Simulation summary

polar orthorhombic (Pca21) ZrO2 with In on 6.25% of the cation sites and compensating vacancies on 1.56% of the O sites, (001) film at +2% biaxial strain, one quasi-random Zr30In2O63 cell, uniform polarization reversal with oxygen crossing the cation planes, through Pbcm
functional: HSE06 on r2SCAN+rVV10 geometries
calculated E_gap (at the transition state): 4.63 eV

gaseous La(SiH3)Cl2, name: dichloro(silyl)lanthanum
functional: binary-encounter-Bethe (BEB) theory on G0W0 levels//ωB97X-D3(BJ)
remark: not checked against measurements
ionization rate constant Kiz for Maxwellian electrons at Te = 2 eV: 8.2e-16 m³/s
ionization rate constant Kiz for Maxwellian electrons at Te = 3 eV: 5.9e-15 m³/s
ionization rate constant Kiz for Maxwellian electrons at Te = 5 eV: 3.4e-14 m³/s
ionization rate constant Kiz for Maxwellian electrons at Te = 10 eV: 1.5e-13 m³/s

indium zinc oxide (amorphous, 1 In per 1 Zn), O atom (bonded to 1 In and 3 Zn; 2.92 Å from the defect) at an O vacancy holding one H (charge -1; as H on metal; the missing O was bonded to 1 In and 3 Zn; nearest metals Zn at 2.2 Å, Zn at 2.2 Å, Zn at 2.2 Å, In at 2.3 Å and Zn at 2.7 Å)
functional: HSE06 on r2SCAN geometries
remark: such values missed their lab check; a learned potential made the glass; it may ionize in a larger cell; metals trap two of the electrons, and in HSE06 such forms are almost never as stable as charge +1
NQCC C_Q for ¹⁷O: -1.80 MHz

m-zirconium(IV) oxide, point defect C_{i}, total spin moment of 1 μB in the +3 charge state and 0 μB in the +2 charge state, with a metastable structure in the +2 charge state
functional: DD-r2SCAN
remark: one charge is never the lowest (negative U); the host also self-traps holes; such values missed their lab check
vertical emission energy for recombination of a valence band hole with the defect in charge state +2: 1.11 eV
optical ionization energy (vertical) for hole detrapping from charge +3: 4.81 eV

amorphous HfSiO4, reaction Si-O + CH3OH → Si-OCH3 + H-O of one molecule with one Si-O bond, at one 1.62 Å bond picked as typical, with the attacked Si bonded to 4 O, and the leaving O to 2 Si at an angle of 133° to the bond, at the transition state
functional: r2SCAN+rVV10
remark: a learned potential made the glass
partial-Hessian imaginary frequency (remaining host atoms fixed): 677 cm^-1
leaving-group distance d(Si–O_lg) at the attacked Si: 2.05 Å
interatomic distance from the attacked Si center to the O of the reacting molecule: 1.76 Å
r(O_mol···H_transferred): 1.13 Å
O(leaving)–H(transferred) distance: 1.31 Å

indium zinc oxide (amorphous, 2 In per 1 Zn), In atom (bonded to 6 O; to 5 O without the defect; 3.00 Å from the defect) at interstitial H (charge -1; as a hydroxyl; nearest metals Zn at 2.4 Å, Zn at 2.5 Å, In at 2.7 Å, In at 2.8 Å and In at 3.0 Å)
functional: HSE06 on r2SCAN geometries
remark: such values missed their lab check, which had only other elements; a learned potential made the glass; metals trap two of the electrons, and in HSE06 such forms are almost never as stable as charge +1; includes a lasting rearrangement of the glass
nuclear quadrupole interaction constant C_Q(¹¹⁵In): -176 MHz

a 2-atom Ti cluster on hydroxylated α-Al2O3(0001), with 15.3 bridging OH per nm², lowest form found, including any reaction with the surface
functional: PBEsol
remark: the same calculation in r2SCAN+rVV10 missed its lab check; it reacts with the surface, and a lower structure may well be missing
excess energy per atom relative to the bulk metal: 0.69 eV
cohesive energy per atom of the adsorbed cluster, including its bonding to the surface, vs. free atoms (positive = bound): 5.13 eV

clean rutile SnO2(110), ordered monolayer of the phosphonic acid C7H9O3P (R-PO(OH)2 → RPO3H* + H*, R = benzyl, H* on a surface anion)
functional: r2SCAN+rVV10 on rev-vdW-DF2 geometries
remark: not checked against measurements; sensitive to the slab's thickness; a small difference, which magnifies errors; at one density or more, a proton has passed between the heads, so the equation gives their average form; at one density or more, protons moved, so the layer isn't quite the equation's product
differential reaction energy per molecule from 2.33 to 3.11 molecules/nm² (negative = favorable): -2.3 eV

amorphous oxide with a metal composition of In:Ga:Zn = 1:4:1, Ga atom (bonded to 4 O; 3.91 Å from the defect) at an O vacancy holding two H (charge +2; as one H on metal and a hydroxyl; the missing O was bonded to 2 Ga and 1 Zn; nearest metals Ga at 1.9 Å, Ga at 2.2 Å, Zn at 2.6 Å, Ga at 3.0 Å and Ga at 3.6 Å)
functional: LAK on r2SCAN geometries
remark: such values missed their lab check; a learned potential made the glass
⁷¹Ga quadrupolar coupling constant C_Q: 17.0 MHz

2L GaS in the parallel AbbA BccB structure, biaxial strain of -2%, stacking sequence read from the bottom up, capital letters denote anions
functional: LDA
remark: not checked against measurements
Ev vs. top-surface vacuum level: -6.221 eV
CBM energy referenced to the top-surface vacuum level: -4.057 eV

gallium zinc oxide (amorphous, 1 Ga per 1 Zn), O atom (bonded to 1 Ga and 2 Zn; 3.03 Å from the defect) at an O vacancy (charge +2; the missing O was bonded to 2 Ga and 1 Zn; nearest metals Ga at 2.0 Å, Ga at 2.1 Å, Zn at 2.5 Å, Ga at 3.3 Å and Ga at 3.4 Å)
functional: LAK on r2SCAN geometries
remark: such values missed their lab check; a learned potential made the glass; the sign means little, as η is near 1
NQCC C_Q for ¹⁷O: 3.92 MHz

low quartz (silicon(IV) oxide), (Al_{Si}–Ge_{Si}) defect complex, total spin moment of 2 μB in the +1 charge state and 1 μB in the 0 charge state, with a metastable structure in the +1 charge state
functional: DD-r2SCAN
remark: the pair isn't bound at some charges; such values missed their lab check
vertical photoluminescence energy for electron capture at charge +1: 7.16 eV
vertical optical transition energy for electron ionization at q = 0: 10.34 eV
vertical emission energy for recombination of a valence band hole with the defect in charge state 0: 0.24 eV
optical ionization energy (vertical) for hole detrapping from charge +1: 3.42 eV